1. La3Y2Rh2 [C2/m]: DFT-r2SCAN avg. Bader vol. (La) 29.1 Å^3, avg. Bader vol. (Y) 23.8 Å^3, avg. Bader vol. (Rh) 34.2 Å^3
2. La5PtSb2 [Pbam]: r²SCAN+rVV10 avg. Bader vol. (La) 26.5 Å^3, avg. Bader vol. (Pt) 37.1 Å^3, avg. Bader vol. (Sb) 41.5 Å^3
3. Rb2TeS2 [Cmc2_1]: r²SCAN+rVV10 avg. Bader vol. (Rb) 27.8 Å^3, avg. Bader vol. (Te) 35.0 Å^3, avg. Bader vol. (S) 33.9 Å^3
4. Tl2TcF7 [C2/c]: DFT-r2SCAN avg. Bader vol. (Tl) 28.5 Å^3, avg. Bader vol. (Tc) 8.9 Å^3, avg. Bader vol. (F) 13.8 Å^3
5. Tl3Pu2TiTe6 [C2/m]: r²SCAN+rVV10 avg. Bader vol. (Tl) 31.9 Å^3, avg. Bader vol. (Pu) 23.4 Å^3, avg. Bader vol. (Ti) 12.7 Å^3, avg. Bader vol. (Te) 40.8 Å^3
6. Ag2AuSb [P4/mmm]: DFT-r2SCAN avg. Bader vol. (Ag) 17.3 Å^3, avg. Bader vol. (Au) 21.1 Å^3, avg. Bader vol. (Sb) 21.5 Å^3
7. NiPtZn2 [P4/mmm]: DFT-r2SCAN avg. Bader vol. (Ni) 11.9 Å^3, avg. Bader vol. (Pt) 18.6 Å^3, avg. Bader vol. (Zn) 10.7 Å^3
8. TiNb5Pt2 [P-4m2]: DFT-r2SCAN avg. Bader vol. (Ti) 10.6 Å^3, avg. Bader vol. (Nb) 15.6 Å^3, avg. Bader vol. (Pt) 24.0 Å^3
9. Y5Pd2Au [I4/mcm]: DFT-r2SCAN avg. Bader vol. (Y) 18.7 Å^3, avg. Bader vol. (Pd) 31.4 Å^3, avg. Bader vol. (Au) 41.5 Å^3
10. Hf2ZrO [Pnna]: DFT-r2SCAN avg. Bader vol. (Hf) 20.7 Å^3, avg. Bader vol. (Zr) 18.1 Å^3, avg. Bader vol. (O) 10.3 Å^3
11. La5ScSe6 [C2/m]: r²SCAN+rVV10 avg. Bader vol. (La) 23.4 Å^3, avg. Bader vol. (Sc) 12.4 Å^3, avg. Bader vol. (Se) 31.9 Å^3
12. LaRuIrSi2 [I-4m2]: DFT-r2SCAN avg. Bader vol. (La) 20.1 Å^3, avg. Bader vol. (Ru) 18.8 Å^3, avg. Bader vol. (Ir) 22.4 Å^3, avg. Bader vol. (Si) 13.8 Å^3